Calculated properties

compound & space group & case & theory & remark & result \\
\hline
cubic Co-Ga compound Co₃Ga & No. 225 & Ni_{Co} center (next to 8 Co), 1 in every 24 substituted & PBEsol & - & near-Fermi-level density of states (DOS, window half-width ≈ 0.4 eV) 1.202 states/eV per atom; spin polarization near EF -63.96 %; net μ_spin per cell 31.03 Bohr magnetons; maximum site-projected spin moment 1.706 Bohr magnetons \\
trigonal Mo-Zn-Al compound Mo₂Zn₉Al₃ & No. 164 & Al_{Mo}⁰ center, pure-element reservoirs, 42-atom supercell & SOGGA & doubtful: it includes the strain energy of another functional's geometry & E_form 2.0 eV \\
tetragonal W-Ru-Ga compound WRu₂Ga & No. 123 & (110) facet, film thickness 6.3 Å & r²SCAN+SOC & - & near-Fermi-level density of states (DOS, window half-width ≈ 0.2 eV) 0.855 states/eV per atom \\
hexagonal Ti-Cr-Ir compound TiCrIr₆ & No. 187 & Cᵢ⁰ center, supercell of 24 atoms & r2SCAN & - & displacement d_max of the most displaced host atom 0.190 Å \\
SrZn3Sb3 & R-3 & neutral Zn interstitial, 28-atom cell & r2SCAN & - & displacement d_max of the most displaced host atom 0.308 Å \\
HfSiO4 & I41/amd & Na substituting for Hf, 1 in 6 & PBEsol & doubtful: the moment doesn't fit the electron count, so bands are partly filled on this k-mesh & net μ_spin per cell 2.778 Bohr magnetons; maximum site-projected spin moment 0.401 Bohr magnetons \\
tetragonal W-Cr compound W₃Cr₂ & No. 123 & (110) facet, film thickness 6.4 Å & HSE06 & - & computed energy band gap 0.0 eV \\
rhombohedral SrHfSb₂ (strontium hafnium antimonide) & No. 166 & - & PET-OMat-S (machine-learned potential) & without LO-TO splitting & highest optical phonon frequency at Γ 139 cm⁻¹ \\
tetragonal La-Cu-In compound La₂CuIn₇ & No. 99 & Va_{In}⁰ center (site 3 of 5), supercell of 30 atoms & SOGGA & - & near-Fermi-level density of states (DOS, window half-width ≈ 0.4 eV) 0.411 states/eV per atom \\
tetragonal Ti₈HfVGe₆ (titanium hafnium vanadium germanide) & No. 121 & - & r2SCAN & - & mass per unit volume 6.796 g cm⁻³; mean distance to the closest neighbouring atom 2.614 Å; a 10.02 Å; c 5.105 Å; mean interatomic distance between vanadium and its 6 nearest neighbouring atoms 2.581 Å; mean interatomic distance between hafnium and its 6 nearest neighbouring atoms 2.635 Å \\
trigonal Li-Ac-Bi compound Li₃AcBi₂ & No. 164 & - & r2SCAN & - & computed energy band gap 0.5 eV \\
orthorhombic Ba₂Lu₂O₅ (barium lutetium oxide) & No. 46 & Va_{Ba}⁰ center, supercell of 36 atoms & r2SCAN & - & computed largest Eg near the Fermi energy 3.114 eV; computed E_gap (HOMO-LUMO) 0.000 eV \\